Calculated properties

Crystal, Space group, experiment, Theory, Cohesive energy (E_coh) [eV atom⁻¹]
CsAgH4N2, Pm, -, AFQMC, 2.899
CsH2RbSe2, "Pm, monoclinic", -, AFQMC, 2.763
AsNSi, "P213, cubic", -, AFQMC, 4.079
AsF2O2P, "P1, triclinic", -, AFQMC, 4.147
CaClBr, P21/m, -, AFQMC, 4.098
BrH2ISr2, "P4mm, tetragonal", -, AFQMC, 3.291
NaO, P-6m2, -, AFQMC, 3.148
K2Ca2AsP, P-4m2, -, AFQMC, 2.757
zinc-blende CdTe, F-43m, "cohesive energy 99 kcal/mol, or 2.15 eV per atom (ZnS type, atomization enthalpy at 298 K, thermochemical cycle)", AFQMC, 2.289
BeO, "I4/m, tetragonal", BeO (P63mc): cohesive energy 6.12 eV per atom (heats of formation), AFQMC, 6.079
Mg2SeTe, "P4/mmm, tetragonal", -, AFQMC, 3.233
As2Ba3, "P-3m1, trigonal", -, AFQMC, 3.501